Within evGW0@r²SCAN, monoclinic AgAlHg2S2Se2 (Cm, monoclinic) is found to have a calculated minimum direct energy gap of 0.982 eV.